Computed values

the bond-breaking step IrCl(CO)3* → Ir(CO)3* + Cl* on silicon-precovered iridium (111), 7.8 Si nm⁻² (simulation cell of 1.03 nm² in the surface plane) was studied in rev-vdW-DF2 (remark: the surface itself rearranges), where its Ir-Cl bond length in the transition state (breaking bond) equals 3.12 Å, its modulus of the imaginary harmonic frequency of the transition structure on a rigid slab equals 23 1/cm, its net QTAIM charge on the adsorbate in the transition state equals -2.09 e and its ΔE_ZPE‡ for the forward reaction equals -0.01 eV.